Compound & Symmetry & Case & Theory & Result \\
\hline
ScAlN2 & No. 160 & - & r2SCAN meta-GGA & frequency of the lowest Γ-point optical mode (negative values denote imaginary frequencies) 74.66 cm-1; ⟨ε_∞⟩ 5.426; n_∞ (orientational average) 2.329; double refraction (n_e − n_o) -0.077 \\
Cu2ZnSiO4 & No. 12 & - & PET-MAD-S 1.6 (machine-learned potential) & frequency of the lowest Γ-point optical mode (negative values denote imaginary frequencies) 114.2 cm-1; average κ_L at room temperature 11.79 W m-1 K-1; directionally averaged lattice thermal conductivity at room temperature without isotope scattering 12.04 W m-1 K-1 \\
ScVO4 & No. 13 & - & DFT (PBEsol) & frequency of the lowest Γ-point optical mode (negative values denote imaginary frequencies) 90.98 cm-1; ⟨ε_∞⟩ 6.786; n_∞ (orientational average) 2.605 \\
ScLu2AlO6 & No. 12 & - & MACE-MPA-0+D3(BJ) (machine-learned potential) & frequency of the lowest Γ-point optical mode (negative values denote imaginary frequencies) -77.77 cm-1 \\
Cd2Si2PSbAs2 & No. 5 & under uniaxial strain of +1% in the [010] direction & r2SCAN meta-GGA & frequency of the lowest Γ-point optical mode (negative values denote imaginary frequencies) 50.01 cm-1 \\
NbCrCo & No. 74 & pressure: 6 GPa & HSE06 hybrid DFT & frequency of the lowest Γ-point optical mode (negative values denote imaginary frequencies) -124.7 cm-1 \\
Ba2TlSbO6 & No. 87 & - & PET-OMAD-S (machine-learned potential) & frequency of the lowest Γ-point optical mode (negative values denote imaginary frequencies) 28.68 cm-1 \\
O & No. 63 & pressure: 6 GPa & vdW-DF-cx & frequency of the lowest Γ-point optical mode (negative values denote imaginary frequencies) 164.7 cm-1 \\
InGaB2P4 & Amm2 & - & HSE06 hybrid DFT & frequency of the lowest Γ-point optical mode (negative values denote imaginary frequencies) 69.76 cm-1 \\
V5Mg & No. 65 & - & r2SCAN meta-GGA & frequency of the lowest Γ-point optical mode (negative values denote imaginary frequencies) 127.7 cm-1 \\
Ga2AlAsP4 & Amm2 & - & DFT (PBEsol) & frequency of the lowest Γ-point optical mode (negative values denote imaginary frequencies) 53.08 cm-1 \\
TlCu2InCl6 & No. 148 & pressure: 2 GPa & r2SCAN meta-GGA & frequency of the lowest Γ-point optical mode (negative values denote imaginary frequencies) 29.16 cm-1 \\
Ga3AsN2 & Cmc21 & - & r2SCAN meta-GGA & frequency of the lowest Γ-point optical mode (negative values denote imaginary frequencies) 102.3 cm-1 \\
Cs2MgI2Cl2 & No. 139 & under uniaxial strain of -1.5% in the [100] direction & r2SCAN+D3(BJ)-ATM & frequency of the lowest Γ-point optical mode (negative values denote imaginary frequencies) 37.11 cm-1; ⟨ε_∞⟩ 3.042; n_∞ (orientational average) 1.744 \\
InGa5BAs7 & R3m & - & DFT (PBEsol) & frequency of the lowest Γ-point optical mode (negative values denote imaginary frequencies) 32.32 cm-1 \\
Ag2CdSnTe4 & No. 121 & - & DFT (PBEsol) & frequency of the lowest Γ-point optical mode (negative values denote imaginary frequencies) 28.20 cm-1 \\